When AlB2-type yttrium diboride (under uniaxial strain of +0.75% in the [1-100] direction) is calculated with DFT (PBEsol), the average transverse strain is -0.109 %.
We ran r²SCAN+D3(BJ) on SnHfS2Se2 [P3m1, no. 156] (under uniaxial strain of -0.75% in the [11-20] direction) and found that its average transverse strain is 0.180 %.
We ran DFT (PBEsol) on Co3Ge2Se2 [R-3m, no. 166] (under uniaxial strain of -1.2% in the [0001] direction) and found that its average transverse strain is 0.340 %.
We ran DFT (PBEsol) on O3-type sodium chromite (under uniaxial strain of -3% in the [1-100] direction) (remark: not the ground state) and found that its average transverse strain is 0.741 %.
When ordered Ga0.75Al0.25As [R3m, no. 160] (under uniaxial strain of +3% in the [1-100] direction) is calculated with DFT (PBEsol), the average transverse strain is -0.674 %.
We ran DFT (PBE) on Sc2O2Te [I4/mmm, no. 139] (under uniaxial strain of +1% in the [001] direction) and found that its average transverse strain is -0.136 %.
When MoSiC2 [P3m1, no. 156] (under uniaxial strain of +3% in the [0001] direction) is calculated with r2SCAN meta-GGA, the average transverse strain is -0.632 %.
We ran DFT (PBEsol) on Ba2ZrSnO6 [P4/mmm] (+2% uniaxial strain along [110]) and found that its average transverse strain is -0.442 %.
When ordered WS0.75Se1.25 [P3m1, no. 156] (under uniaxial strain of +0.75% in the [0001] direction) is calculated with r²SCAN+D3(BJ), the average transverse strain is -0.027 %.
When PtPdTe2Se2 [P3m1] (+1% uniaxial strain along [11-20]) is calculated with DFT (PBEsol), the average transverse strain is -0.367 %.
We ran PBE+D3(BJ) on Ga4TeSe3 [P3m1] (+1.5% uniaxial strain along [1-100]) and found that its average transverse strain is -0.369 %.
When yttrium aluminum gallium nitride (YAlGa2N4) [I-4, no. 82] (under uniaxial strain of -1.6% in the [001] direction) is calculated with r2SCAN meta-GGA, the average transverse strain is 0.645 %.
We ran DFT (PBEsol) on LuScO3 [R3m] (-1.5% uniaxial strain along [0001]) and found that its average transverse strain is 0.429 %.
When Hf4N3 [I4/mmm] (+1.5% uniaxial strain along [001]) is calculated with DFT (PBEsol), the average transverse strain is -0.324 %.
We ran DFT (PBEsol) on chalcopyrite MgSiP2 [I-42d] (-0.8% uniaxial strain along [001]) and found that its average transverse strain is 0.294 %.
We ran DFT (PBE) on Ru2Co2PtAl5 intermetallic [P4mm, no. 99] (under uniaxial strain of +1.2% in the [001] direction) and found that its average transverse strain is -0.362 %.
We ran DFT (PBEsol) on ordered In0.5Ga0.5N [P3m1, no. 156] (under uniaxial strain of +2.4% in the [0001] direction) and found that its average transverse strain is -0.577 %.
When InGaP2 [P3m1] (-1% uniaxial strain along [0001]) is calculated with DFT (PBEsol), the average transverse strain is 0.218 %.
We ran r2SCAN meta-GGA on MoVNb2Ta2N6 [P-6, no. 174] (under uniaxial strain of +2% in the [0001] direction) and found that its average transverse strain is -0.408 %.
We ran PBE+D3(BJ) on ReMoS3Se [P3m1, no. 156] (under uniaxial strain of -3% in the [1-100] direction) and found that its average transverse strain is 0.678 %.
We ran DFT (PBEsol) on β-MoSi2 [P6222] (+2.4% uniaxial strain along [1-100]) and found that its average transverse strain is -0.442 %.
When Ba4OBr6 [P63mc, no. 186] (under uniaxial strain of -2.25% in the [0001] direction) is calculated with DFT (PBE), the average transverse strain is 0.636 %.
We ran DFT (PBEsol) on CoAgCu2Al6 intermetallic [P3m1, no. 156] (under uniaxial strain of +0.8% in the [0001] direction) and found that its average transverse strain is -0.143 %.
We ran DFT (PBEsol) on InVO3 [R3c] (-3.6% uniaxial strain along [0001]) and found that its average transverse strain is 1.024 %.
When rhombohedral BaTiO3 [R3m] (-2% uniaxial strain along [0001]) is calculated with DFT (PBE), the average transverse strain is 0.194 %.
We ran PBE+D3(BJ) on CdGeS2 [I4/mcm] (+0.75% uniaxial strain along [001]) and found that its average transverse strain is -0.212 %.
When ordered WS1.25Te0.75 [P3m1, no. 156] (under uniaxial strain of -1% in the [1-100] direction) is calculated with PBE+D3(BJ), the average transverse strain is 0.200 %.
We ran DFT (PBEsol) on nickel copper antimonide (NiCu8Sb3) [I-4m2, no. 119] (under uniaxial strain of -0.5% in the [001] direction) and found that its average transverse strain is 0.184 %.
When bismuth ruthenium oxide (BiRuO3) [R3c, no. 161] (under uniaxial strain of +1.2% in the [0001] direction) is calculated with r2SCAN meta-GGA, the average transverse strain is -0.254 %.
We ran DFT (PBE) on ordered Na0.5Li0.5TaO3 [R32, no. 155] (under uniaxial strain of +4.5% in the [1-100] direction) and found that its average transverse strain is -0.682 %.
When indium gallium aluminum antimonide (InGa2Al3Sb6) [P31m, no. 157] (under uniaxial strain of -3.6% in the [0001] direction) is calculated with DFT (PBE), the average transverse strain is 0.735 %.
We ran PBE+D3(BJ) on ordered SnS1.75Se0.25 [P3m1, no. 156] (under uniaxial strain of +1.5% in the [0001] direction) and found that its average transverse strain is -0.110 %.